Crystal  Space group  System  Theory  Remark  ¹⁴N HFC principal value Aii (lowest in magnitude) [MHz]  ¹⁴N HFC principal value Aii (second largest in magnitude) [MHz]  Largest-magnitude principal value of the ¹⁴N hyperfine tensor [MHz]  Core-polarization contribution to the ¹⁴N isotropic hyperfine coupling constant [MHz]
β-silicon nitride  -  V(N)–Al(Si) center, charge +1, spin 1/2, on the N site with 3 Si at a mean 1.73 Å, about Cs symmetry, nucleus: N with 2 Si at 1.72 Å and 1 Al at 1.77 Å, 3.21 Å from the atom with the most spin  HSE06 hybrid DFT  this charge is never the stable one  3.96  4.01  6.91  -0.79
wurtzite GaN  P63mc  Co on Ga's site, charge -1, spin 3/2, about C3v symmetry, nucleus: N with 4 Ga at 1.93 to 1.96 Å, 4.92 Å from the atom with the most spin, mean of 6 alike  HSE06 hybrid DFT  -  0.45  0.45  0.74  -0.05
Si2N2O  Cmc21  vacancy of N next to interstitial H, charge -1, spin 1/2, about C1 symmetry, nucleus: N with 3 Si at 1.71 to 1.78 Å, 3.21 Å from the atom with the most spin  HSE06 hybrid DFT  this charge is never the stable one  28.5  29.0  35.4  -1.36
h-boron nitride  -  H(i)–V(B) center, at the measured lattice, charge -1, spin 1/2, about C2v symmetry, nucleus: N with 3 B at 1.44 to 1.48 Å, 2.46 Å from the atom with the most spin, mean of 2 alike  HSE06 hybrid DFT  -  6.60  6.62  10.9  -1.20
wurtzite AlN  P63mc  interstitial H next to interstitial N, charge +1, spin 1/2, about C1 symmetry, nucleus: N with 4 Al at 1.85 to 1.90 Å, 2.77 Å from the atom with the most spin  HSE06 hybrid DFT  -  2.48  2.50  6.64  -1.18